{"compound": "R-3m PtCoO2(0001) on Fm-3m NdTe(100), fit 2", "method": "r²SCAN+rVV10", "work of separation [J/m²]": 4.09, "shortest distance across [Å]": 2.22, "contact potential [eV]": 4.84}